{"compound": "Cd₂Hg₂ZnSe₅", "space_group": "Imm2", "method": "HSE06", "theoretical band gap [eV]": 0.77}
{"compound": "Ga₂AlSb₃", "space_group": "Pmm2", "method": "PET-OMAD-S (machine-learned potential)", "formation energy [eV per atom]": -0.12}